Computed values

According to HSE06 on r²SCAN geometries, Zn_Ga at the Sb core of the 90° Shockley partial dislocation in gallium antimonide in F$\bar{4}$3m, #216 (Burgers vector 1/6⟨112⟩, line along ⟨110⟩, glide plane (111), core structure: glide set, with the double-period reconstruction, one defect per 17.3 Å of line) (remark: not checked against measurements; an electronic state is unsure) has a most stable charge state (at the core, Fermi level at mid-gap) of -1 e and a most stable charge state (in the bulk, Fermi level at mid-gap) of -1 e.

According to LAK on r²SCAN geometries, a Zn atom (neighbours O at 1.97, 2.07 and 2.08 Å; nearest metal Ga at 2.85 Å; 3.69 Å from the defect) with the most spin in its sphere at an O vacancy holding one H (charge 0; as H on metal; the missing O was bonded to 1 Ga and 3 Zn; nearest metals Ga at 1.7 Å, Zn at 2.0 Å, Zn at 2.8 Å, Zn at 3.1 Å and Ga at 3.5 Å) in non-crystalline Ga-Zn oxide of metal composition Ga:Zn = 1:2 (remark: a learned potential made the glass; the structure isn't a minimum in HSE06; it may ionize in a larger cell; this form is never the stable one in HSE06) has a net s spin on the atom (in its PAW sphere) of 0.158 electrons, a net p spin on the atom (in its PAW sphere) of 0.064 electrons and a net d spin on the atom (in its PAW sphere) of -0.016 electrons.

According to r²SCAN molecular dynamics, one impact of a neutral 25 eV Ar atom on Si(111), with one OH on each top Si atom (incident along the normal, aimed at a point 0.1 Å from the highest Si atom, on a line that passes 0.70 Å from H 2.1 Å above the top and 0.18 Å from O 1.7 Å above the top, slab at 0 K) (remark: not checked against measurements; one trajectory, not a mean) has a kinetic energy of the reflected Ar of 0.44 eV, a share of its energy that the reflected Ar keeps of 1.7 %, an exit angle of the reflected Ar (from the normal) of 26 degrees and a scattering angle of the reflected Ar (from its incident direction) of 154 degrees.

According to r²SCAN+rVV10, a surface W atom (bonded to 10 W, and to N of the adsorbate; 0.1 Å above the adsorbate-free surface's top heavy atom) beside intact adsorbed SiMe3(NEt2) on pristine W(110) (adsorption density 0.88 nm⁻²) has a shortest bond length W-W of 2.73 Å, a longest bond length W-W of 3.21 Å and a bond length W-N (to the adsorbate) of 2.58 Å.

At the rev-vdW-DF2 level, the reaction Ti(CH3)2Cp2* + H* → Ti(CH3)Cp2* + CH4* on N/Ti-terminated TiN(100) (remark: this method puts whole depositions too far uphill) shows a reaction energy (each species adsorbed separately) of -1.48 eV.

According to r²SCAN, an O atom (bonded to 4 In; 3.24 Å from the defect) at an O vacancy holding one H (charge -1; as H on metal; the missing O was bonded to 4 In; nearest metals In at 1.9 Å, In at 2.2 Å, In at 2.4 Å, In at 2.4 Å and In at 3.4 Å) in amorphous In$_2$O$_3$ (remark: such values missed their lab check; a learned potential made the glass; it may ionize in a larger cell; metals trap two of the electrons, and in HSE06 such forms are almost never as stable as charge +1; includes a lasting rearrangement of the glass) has a quadrupole coupling C_Q of ¹⁷O of 1.82 MHz and a field-gradient asymmetry η of 0.19.

According to DD-PBE0 on HSE06 geometries, a Ta dopant on a Hf site ($\mathrm{Ta_{Hf}}$) in hafnium oxide in Pca2$_1$, #29 (charge 0, spin 1/2, about C1 symmetry, nucleus: Hf with 7 O at 2.04 to 2.25 Å, 3.52 Å from the atom with the most spin) (remark: the electron may be partly the host's own) has a net spin on the atom (in its Voronoi cell) of 0.002 electrons.

According to r²SCAN+rVV10, the band of the wag of NH2 bonded to Hf and N (mixed with the bend of OH bonded to Hf and Si; one mode per cell) at the reacting site after the step O-HfCl3* + N2H4 → O-HfCl2(NHNH2)* + HCl (earlier: HfCl4 binds at O-H and loses Cl as HCl) on alpha-cristobalite SiO$_2$ (101) surface carrying 4.9 × 10¹⁴ single silanols/cm² (computational cell 1.6 nm² in area) (remark: such values missed their lab check in r2SCAN+rVV10; the product may have lower forms) has a harmonic wavenumber of 1056 cm-1.

According to optB86b-vdW on r²SCAN geometries, an In dopant on a C site ($\mathrm{In_{C}}$) in hafnium carbide in Fm$\bar{3}$m, #225 (chemical-potential range limited by precipitation of the pure elements or by vacancies forming spontaneously, without other compounds as competing phases) (remark: not checked against measurements) has a solution energy (Hf-rich, In from bulk In) of 5.12 eV and a solution energy (C-rich, In from bulk In) of 6.53 eV.

According to r²SCAN, an ordered alloy with Y on 1 of 8 In sites in InP in F-43m (neutral In7YP8 cell of symmetry F-43m, in tension along [111], other stresses relaxed) has a transverse strain (perpendicular to the load and to [1-10], at 1% tensile strain) of -0.3 %, a transverse strain (perpendicular to the load and to [1-10], at 2.5% tensile strain) of -0.7 %, a transverse strain (perpendicular to the load and to [1-10], at 5% tensile strain) of -1.3 %, a transverse strain (perpendicular to the load and to [1-10], at 7.5% tensile strain) of -1.8 %, a transverse strain (perpendicular to the load and to [1-10], at 10% tensile strain) of -2.2 % and a transverse strain (perpendicular to the load and to [1-10], at 12.5% tensile strain) of -2.6 %.

According to PBEsol, the band of the In-O stretch of OH bonded to Ga and In (mixed with the Ga-O stretch of OH bonded to Ga and In; one mode per cell) at the reacting site before the step O-H* + O-AlMe2* → (O)2AlMe* + CH4 (earlier: AlMe3 monomer binds at O-H and loses Me as CH4) on amorphous InGaZnO4 with 6.9 OH per nm² (1.2 nm² cell) (remark: one small patch, and a learned potential made the glass) has a mean length of the stretching bonds of 2.108 Å.

At the HSE06-D3(BJ)//r²SCAN+rVV10 level, the reaction H2(g) + Cl* → H* + HCl(g) (exchange with a surface group; the molecule's H atom bonds to the surface group's Cl atom, and the rest of the molecule stays on the surface) at a surface Ga atom on otherwise clean GaN(10$\bar{1}$0) surface (N-H at a neighbouring site, 1.32 nm² periodic surface cell) (remark: not checked against measurements) shows an adsorption energy before reaction (negative if bound) of -0.21 eV and a reaction energy (from the separated reactants to the separated products) of 1.23 eV.

According to r²SCAN+rVV10, an unsupported 6-cation-layer ZrO$_2$ (101) slab cleaved from the tetragonal P42/nmc phase (planes indexed in a 3.6 Å × 3.6 Å × 5.2 Å cell, no surface passivation, 2 substitutional Sm (Zr site, 2nd cation layer) and 1 vacant O site per 45 Å² cell) (remark: not checked against measurements) has a solution energy (taking up bixbyite Sm2O3 and giving off monoclinic ZrO2) of -0.567 eV per Sm and a change on doping in the vacuum-level step (face near the dopants minus far face) of -1.15 eV.

At the r²SCAN level, Os diffusion via vacancies in zirconium in P6$_3$/mmc, #194 (substituting for Zr, as a complex with a vacant Zr site) (remark: not checked against measurements) shows a migration barrier (within the (001) plane) of 1.18 eV, a upper bound on the migration barrier (in all three dimensions) of 1.42 eV, a top of the highest hop in which the guest moves (above the lowest guest-vacancy pair) of 1.18 eV and a solute-vacancy binding energy (positive if they attract) of 0.36 eV.

According to rev-vdW-DF2//r²SCAN+rVV10, the ligand transfer F* + HI → I* + HF, which hands I to the added Zr atom (originally bonded to 6 F) on β-ZrF$_4$(100) + 1 ZrF$_4$ unit (periodic surface cell, 1.54 nm² in area) (remark: not checked against measurements) has an adsorption energy before reaction (negative if bound) of -0.25 eV, a reaction energy (from the separated reactants to the separated products) of 0.45 eV, a reaction energy (from the separated reactants to the adsorbed products, before desorption) of -0.02 eV and a desorption energy of the gaseous product of 0.47 eV.

At the PBEsol on HSE06 geometries level, a Hf–Ti defect pair ($\mathrm{Hf_{Al}}$–$\mathrm{Ti_{Al}}$) in wurtzite aluminum nitride in P6$_3$mc, #186 (charge -1, spin 3/2, about C1 symmetry, nucleus: Hf with 4 N at 2.02 to 2.15 Å, part of the defect, 2.75 Å from the atom with the most spin) (remark: the ground state is unsure) shows a net spin on the atom (in its Voronoi cell) of 0.481 electrons.

At the rev-vdW-DF2 level, the reaction SiF* → F* + Si* on Si-terminated tetragonal WSi2(112) precovered with 16.9 Si per nm² (1.24 nm² cell) (remark: the layer has a lower arrangement that the search missed; the surface itself rearranges; counts from the reactant's rearranged layer) shows a F-Si distance in the transition state (breaking bond) of 2.31 Å, a magnitude of the transition state's imaginary frequency (rigid slab) of 171 cm-1, a net Bader charge on the adsorbate in the transition state of -0.78 e and a zero-point correction to the forward barrier of -0.03 eV.

At the optB88-vdW//rev-vdW-DF2 level, SiH$_2$I$_2$ adsorbed on (112)-oriented, Si-terminated tetragonal MoSi$_2$ after prior adsorption of 5.6 I atoms/nm² (slab area 1.24 × 10⁻¹⁴ cm² per cell) (remark: the same calculation in rev-vdW-DF2 missed its lab check on clean surfaces; the surface itself rearranges; the search may have missed a lower arrangement of the layer) shows an adsorption energy (negative if bound) of -0.63 eV and a change in adsorption energy from the clean surface (positive if weaker) of 0.08 eV.

According to ωB97X-D3(BJ), gaseous WO2(OH)Cl has a dipole moment of 3.18 D.

At the DD-r²SCAN level, a Be–Ti defect pair ($\mathrm{Be_{Si}}$–$\mathrm{Ti_{Si}}$) in 4H-silicon carbide in P6$_3$mc, #186 (first defect on the hexagonal (h) and second on the cubic (k) Si site, net magnetic moment 2 μB when the charge is 0 and 1 μB when it is -1) (remark: the spin is unsure; such values missed their lab check) shows a vertical emission energy if radiative (electron capture at charge 0) of 2.40 eV, a vertical photoionization energy (electron release from charge -1) of 3.30 eV, a vertical emission energy if radiative (hole capture at charge -1) of 0.21 eV and a vertical photoionization energy (hole release from charge 0) of 1.10 eV.

According to HSE06, Zn on Hf's site near the interface of amorphous HfO2 on amorphous In3GaZn2O8 (2.0 Å into the amorphous HfO2 from interface 1, at a site bonded to 8 O) (remark: one site in one model; this method missed its lab check) has an isotropic O-17 hyperfine coupling of the atom with the most spin (charge state +1) of -48.3 MHz.

According to rev-vdW-DF2 on r²SCAN+rVV10 geometries, one H2O molecule in amorphous MgSiO3 (at one cell's bottleneck, centred 1.51 Å from the nearest atom of the undisturbed glass, closest contact H to O 1.69 Å) (remark: not checked against measurements; a learned potential made the glass; for the intact gas, which may also react with the glass; the gas reacts beyond the saddle; one of the path's saddles is unconfirmed, so the barrier may be too low; a lower path may be missing; the top is approximate, as no saddle converged) has a barrier to permeation (highest point of the easiest path through the glass, relative to the free gas) of 1.69 eV and a barrier to diffusion (highest point of the easiest path through the glass, relative to the lowest site) of 3.00 eV.

According to PBEsol on r²SCAN geometries, a Mn dopant on a Si site ($\mathrm{Mn_{Si}}$) in nickel disilicide in Fm$\bar{3}$m, #225 (chemical-potential range limited by precipitation of the pure elements or by vacancies forming spontaneously, without other compounds as competing phases) (remark: not checked against measurements) has a solution energy (Ni-rich, Mn from bulk Mn) of -0.51 eV and a solution energy (Si-rich, Mn from bulk Mn) of 0.17 eV.

According to r²SCAN+rVV10, a C atom (in C2H4; bonded to 2 H and C, and to Ge of the surface) of reacted C2H4 (inserted into a surface Ge-Si bond) on Si$_{0.5}$Ge$_{0.5}$(100)-(2×1):Cl with one Cl per dimer atom (adsorption density 0.82 nm⁻²) (remark: one random arrangement of the alloy; other products may be lower) has a bond length C-H of 1.09 Å, a bond length C-C of 1.51 Å, a bond length C-Ge (to the surface) of 1.96 Å and a height above the adsorbate-free surface's top heavy atom of -0.4 Å.

At the ωB97M-V/SMD//B3LYP-D4 level, the cleavage of the Si–O bond by aqueous F⁻ in the Si(OSiH$_3$)$_2$F-OSiH$_3$ cluster model of SiO$_2$ (3 additional explicit water molecules, 1 M etchant, associative mechanism) (remark: this method missed its lab check; rough, as its top isn't a saddle) shows a log10 of the Eyring rate per bond in s⁻¹ (25 °C, 1 mol/L of etchant) of 0.0 and a log10 of the second-order Eyring rate constant per bond in L mol⁻¹ s⁻¹ (25 °C, dilute limit) of 0.0.

At the r²SCAN with half a core hole level, an O atom (neighbours Zn at 1.90 Å (which has 4 O), Zn at 2.02 Å (4 O), In at 2.11 Å (6 O), In at 2.20 Å (6 O)) in non-crystalline In–Ga–Zn oxide with [In]:[Ga]:[Zn] = 1:1:2 (pristine, quenched model 7, 1 eV broadening, energies calibrated against the measured ZnO peak) (remark: not checked against measurements; a learned potential made the glass) shows a peak cross-section of the O K-edge absorption (1st of 2 peaks) of 0.97 Mb and a peak cross-section of the O K-edge absorption (2nd of 2 peaks) of 1.21 Mb.

According to r²SCAN, a Hf–Sc defect pair ($\mathrm{Hf_{Zr}}$–$\mathrm{Sc_{Zr}}$) in monoclinic zirconia (q = -1) has a Bader charge of O (mean over 2 atoms 3.6 Å from the defect's centre) of -1.30 e, a Bader charge of Zr (one atom 3.9 Å from the defect's centre) of 2.65 e, a Bader charge of Zr (one atom 4.0 Å from the defect's centre) of 2.65 e and a Bader charge of Zr (one atom 5.1 Å from the defect's centre) of 2.65 e.

According to ωB97X-D3(BJ), the transition state of the gas-phase protolysis IrCl3 + N2H4 → Ir(NH2NH)Cl2 + HCl (triplet path, step 2 of 2) has a magnitude of the imaginary frequency of 248 cm-1, a Cl-H distance (additional bond between the two reactants) of 2.19 Å, a Cl-H Mayer bond order (additional bond between the two reactants) of 0.17, a total Hirshfeld charge on the first reactant's atoms of -0.44 e and a net spin population on the first reactant's atoms of 1.95.

At the dielectric-dependent range-separated hybrid r²SCAN level, Cl-for-S substitution in the outer S layer of free-standing monolayer TiS$_3$ (remark: such values missed their lab check) shows a transition level above valence band (+1/0) of 0.77 eV, a transition level below conduction band (+1/0) of 0.74 eV and a transition level relative to the vacuum level (+1/0) of -5.26 eV.

At the r²SCAN+rVV10 level, a surface Zn atom (bonded to F and 2 O, and to Cl of the adsorbate; 1.0 Å below the adsorbate-free surface's top heavy atom) beside reacted BCl3 (split into BCl2 (on O) and Cl (on Zn)) on fluorinated wurtzite ZnO(10-10), with 11.9 F per nm² (coverage 0.75 per nm²) (remark: the surface is metastable, as it has a lower form; other products may be lower) shows a bond length Zn-F of 1.92 Å, a shortest bond length Zn-O of 2.02 Å, a longest bond length Zn-O of 2.11 Å and a bond length Zn-Cl (to the adsorbate) of 2.22 Å.

According to r²SCAN+rVV10//rev-vdW-DF2, Ru(tmm)(CO)3 adsorbed on Al-terminated RuAl(100) precovered with 22.3 Ru per nm² (1.61 nm² cell, tmm: trimethylenemethane) (remark: the same calculation in rev-vdW-DF2 missed its lab check on clean surfaces; an adsorbed state may be short-lived; it may split as it lands; the search may have missed a lower arrangement of the layer; it binds differently on the clean surface) has a change in adsorption energy from the clean surface (positive if weaker) of -4.04 eV.

At the rev-vdW-DF2 level, SiH$_3$SiHSiH$_3$ adsorption on the Ru/Si-terminated CsCl-type RuSi(110) surface bearing 12.3 F per nm² (slab area 0.97 × 10⁻¹⁴ cm² per cell) (remark: the surface itself rearranges; the layer rearranges into a lower form than its reference; an adsorbed state may be short-lived; the layer has a lower arrangement that the search missed; may include a further rebuilding of the surface) shows a net Bader charge on the adsorbate of 0.41 e, a work function change on adsorption of -0.67 eV and a highest harmonic wavenumber of the adsorbate of 2203 cm-1.